AsSb₃Se₄Te₂ in Pm by r2SCAN+D3(BJ) => mean distance from the As site to its 6 nearest neighbours 2.874 Å